With MACE-MPA-0 (machine-learned potential), we obtain for rock-salt vanadium monocarbide [Fm-3m, cubic] a formation energy of -0.45 eV/atom. In the lab, it shows a formation enthalpy of -100.9 kJ/mol (298 K). Calculations on Zn2SSe [R3m, rhombohedral] with Stillinger-Weber (force field) yield a volume of 21.4 Å³/atom. With PET-MAD-S 1.6 (machine-learned potential), we obtain for Ta2CAl [R-3m, rhombohedral] a volume of 14.3 Å³/atom. Calculations on lithium copper aluminum arsenide (Li2CuAlAs2) [R3m, rhombohedral] (10 GPa) with PBE yield a volume of 15.2 Å³/atom. With r2SCAN, we obtain for HfTa2NbC4 [P2/m] a density of states within about 0.2 eV of the Fermi level of 0.303 states/eV per atom. Calculations on silver telluride (AgTe) [F-43m, cubic] with PBE yield a density of 6.161 g/cm³, a mean distance to the nearest neighbour of 2.742 Å, a lattice constant a of 6.332 Å and a mean distance from the Te site to its 4 nearest neighbours of 2.742 Å. In the lab, AgTe (empressite, Pnma) shows a density of 7.61 g/cm³ (calculated from cell, X-ray). Calculations on tantalum niobium nitride (TaNb4N5) [Cm, monoclinic] (ε_biax = +3% in the (001) plane, all other strains zero) with PBEsol yield a calculated band gap of 0.00 eV. Calculations on a two-dimensional (2D) nanosheet of molybdenum diselenide with MACE-MPA-0 (machine-learned potential) yield a mean in-plane Young's modulus of the sheet of 99.14 N/m. With PBEsol, we obtain for cadmium nickel oxide (CdNiO2) [R-3m, rhombohedral] a largest spin moment on one atom of 1.498 μB. Calculations on Rb2AgInCl6 double perovskite [Fm-3m] (-0.5% biaxial strain in the (001) plane) with HSE06@PBE yield a calculated band gap of 2.31 eV. Calculations on SnSi5C6 [C2, monoclinic] (under biaxial strain of +0.8% in the (100) plane) with r2SCAN yield a volume of 11.3 Å³/atom. Calculations on indium gallium aluminum antimonide (In2GaAlSb4) [R3m, rhombohedral] with PET-MAD-S 1.6 (machine-learned potential) yield a volume of 32.1 Å³/atom. Calculations on LaLuAl2O6 [P4/mmm] with PBE yield a formation energy of -3.22 eV/atom. Calculations on ZrGeSi2O8 [P3, trigonal] (4 GPa) with PBE yield a calculated smallest direct gap of 4.554 eV. Calculations on strontium calcium platinum oxide (SrCaPt3O8) [R3m, rhombohedral] (uniaxial [11-20] strain of -1.6%) with PET-OMAD-S (machine-learned potential) yield an energy relative to the unstrained cell of 1.533 meV/atom and a uniaxial stress, positive in tension of -2.244 GPa. Calculations on PbSi2N4 [Cc, monoclinic] (lattice parameters set to GeSi2N4 values) with PBE yield a mean distance to the nearest neighbour of 1.742 Å and a mean distance from the Pb site to its 4 nearest neighbours of 2.044 Å.